{"compound": "SnOF₂", "space_group": "C2/c, No. 15", "method": "r2SCAN+rVV10, calibrated", "tin-119 chemical isomer shift [mm/s]": 0.14}
{"compound": "BeSnF4", "space_group": "C2/c", "method": "r2SCAN+rVV10, calibrated", "tin-119 chemical isomer shift [mm/s]": 1.85}
{"compound": "EuSn₃I₈", "space_group": "R3̄m, No. 166", "method": "r2SCAN+rVV10, calibrated", "tin-119 chemical isomer shift [mm/s]": 4.06}
{"compound": "Cs₂SnH₂F₄", "space_group": "I4/mmm, No. 139", "method": "r2SCAN+rVV10, calibrated", "tin-119 chemical isomer shift [mm/s]": 0.76}
{"compound": "Gd₂SnO₂Cl₄", "space_group": "P3̄m1, No. 164", "method": "r2SCAN+rVV10, calibrated", "tin-119 chemical isomer shift [mm/s]": 4.41}
{"compound": "Eu2SnCl6", "space_group": "P-62m", "method": "r2SCAN+rVV10, calibrated", "tin-119 chemical isomer shift [mm/s]": 4.42}
{"compound": "rhombohedral K₂Sn₂O₃", "method": "r2SCAN+rVV10, calibrated", "tin-119 chemical isomer shift [mm/s]": 2.08}
{"compound": "SnHPO₃ (tin(II) phosphite)", "space_group": "Cc, No. 9", "method": "r2SCAN+rVV10, calibrated", "tin-119 chemical isomer shift [mm/s]": 3.29}
{"compound": "Gd₂SnS₅", "space_group": "Pbam, No. 55", "method": "r2SCAN+rVV10, calibrated", "tin-119 chemical isomer shift [mm/s]": 1.21}